Computed values

COH* dissociation to CO* + H* at the (110) surface of molybdenum was studied in rev-vdW-DF2, where its O-H distance in the transition state (breaking bond) equals 1.25 Å, its magnitude of the transition state's imaginary frequency (rigid slab) equals 1482 cm-1, its net Bader charge on the adsorbate in the transition state equals -0.97 e and its zero-point correction to the forward barrier equals -0.18 eV.